Calculated properties

| compound | case | method | remark | reaction threshold energy from thermochemistry at 0 K [eV] |
|---|---|---|---|---|
| H⁺ fragment ion production via e⁻ + SiHF2 → SiF2 + H⁺ + 2e⁻ in the gas phase | - | ωB97M-V//ωB97X-D3(BJ) | not checked against measurements | 15.01 |
| gas-phase dissociative ionization e⁻ + AlMe3(NH3) → AlMe2(NH3) + CH3⁺ + 2 e⁻ | - | B2GP-PLYP-D3(BJ)//ωB97X-D3(BJ) | not checked against measurements | 13.38 |
| gas-phase reaction e + Au(PH3) → Au⁺ + PH3 + 2e | - | B2GP-PLYP-D3(BJ)//ωB97X-D3(BJ) | not checked against measurements | 10.15 |
| the gas-phase dissociative ionization e⁻ + SF3Br → SF3⁺ + Br + 2 e⁻ | - | B2GP-PLYP-D3(BJ)//ωB97X-D3(BJ) | not checked against measurements | 10.05 |
| GeF2⁺ + F + 2e⁻ channel in electron ionization of gaseous GeF3 | - | ωB97M-V//ωB97X-D3(BJ) | not checked against measurements | 14.31 |
| gas-phase dissociative ionization e⁻ + AlMe2(OAc) → AlMe(OAc) + CH3⁺ + 2 e⁻ | - | PBE0-D3(BJ)//ωB97X-D3(BJ) | not checked against measurements | 13.54 |
| gas-phase dissociative ionization e⁻ + ZnMe(StBu) → Zn(StBu)⁺ + CH3 + 2 e⁻ | - | r2SCAN-D4//ωB97X-D3(BJ) | not checked against measurements | 10.49 |
| gas-phase ion-pair formation e⁻ + MgEt(OH) → MgEt⁺ + OH⁻ + e⁻ | - | CCSD(T)//ωB97X-D3(BJ) | not checked against measurements | 9.43 |
| reaction Pd(CO)4(g) + e⁻ → Pd(CO)3⁺(g) + CO(g) + 2e⁻ | - | B2GP-PLYP-D3(BJ)//ωB97X-D3(BJ) | not checked against measurements | 9.10 |
| dissociation of an isolated CFI molecule into CF and I⁻ upon capture of a free electron | - | ωB97M-V//ωB97X-D3(BJ) | not checked against measurements | -1.07 |
| the gas-phase dissociative ionization e⁻ + pyrrole → C4H4N (SMILES C1=C[N]C=C1) + H⁺ + 2 e⁻ | - | PBE0-D3(BJ)//ωB97X-D3(BJ) | - | 17.62 |
| the gas-phase dissociative ionization e⁻ + CHF2CN → CF2CN + H⁺ + 2 e⁻ | parent molecule: difluoroacetonitrile | PBE0-D3(BJ)//ωB97X-D3(BJ) | - | 17.46 |